Calculated properties

Task: estimate the r2SCAN+rVV10 result for one NH3 molecule on free-standing graphene with a six-atom hole (one ring) (dissociated and chemisorbed) (remark: one such state, which may not be the lowest).
Answer: largest atomic shift in the 2D host lattice 0.26 Å, total magnetization 0.00 μB, size of the largest atomic moment that opposes the main one (in its PAW sphere) 0.55 μB and size of the largest atomic moment (in its PAW sphere) 0.55 μB

Task: estimate the r2SCAN+rVV10 result for one Xe atom on free-standing graphene with a ten-atom hole (two fused rings) whose 8 rim atoms each carry one H (at the transition state for passing through).
Answer: largest atomic shift in the 2D host lattice 1.39 Å, sheet distortion energy ΔE_dist 0.45 eV and total magnetization 0.00 μB

Q: What does r2SCAN+rVV10 give for one HF molecule on free-standing monolayer 1H-WSe2 with two Se vacancies, one in each face and as close as they can be (in its physisorption well) (remark: the molecule can also react with the sheet)?
A: The largest atomic shift in the 2D host lattice is 0.01 Å and the total magnetization is 0.00 μB.

Task: estimate the r2SCAN+rVV10 result for one He atom on free-standing monolayer h-BN with a six-atom hole (one ring) whose 6 rim atoms each carry one H (in its physisorption well).
Answer: largest atomic shift in the 2D host lattice 0.14 Å and total magnetization 0.00 μB